First-principles data

1. La2Fe2O7 (Fd-3m): r2SCAN+U shear modulus 43.3 GPa, Young's modulus 120 GPa, universal anisotropy index 0.50
2. Ba4MnSb3O12 (Im-3m), at a temperature of 300 K: r2SCAN+U (remark: metallic, and in good metals electrons carry most of the heat; the lattice part leaves out scattering by electrons, so may be too high) lattice thermal conductivity 3.7 W/(m K), lattice thermal conductivity in 100 nm grains 2.8 W/(m K), lattice thermal diffusivity 1.5 mm²/s
3. Ca2IrBiN (P4/mmm): DFT-r2SCAN quadrupole coupling size (Ir) 1127 MHz, highest NQR line (Ir) 564 MHz
4. ordered Hf0.25Zr0.75O2 (I-42m), substitutional Nb on the Hf site, in the growth environment that most promotes this defect: r2SCAN with HSE06 band edges formation energy with Fermi level at valence band top (charge +1) -3.85 eV, formation energy with Fermi level at valence band top (charge 0) 0.42 eV, formation energy with Fermi level at valence band top (charge -1) 5.05 eV